DFT results

| Compound | System | Theory | Remark | Average effective coordination number of La | Minimum La–La separation [Å] | Minimum distance between La and the oxygen vacancy [Å] | Mean bond-vector change far from the dopant atoms [Å] |
|---|---|---|---|---|---|---|---|
| a free-standing (001) film of 6 cation layers cut from polar orthorhombic (Pca21) Hf0.5Zr0.5O2 | polar axis c, Hf and Zr in alternate planes, 1×2 cell, with 2 × (OH⁻ added on the positive face and H⁺ added on the negative face), doped with 2 La for Hf and 1 O vacancy per 53 Å² cell, dopants in the middle layers | r²SCAN+rVV10 | not checked against measurements | 6.05 | 3.57 | 1.79 | 0.16 |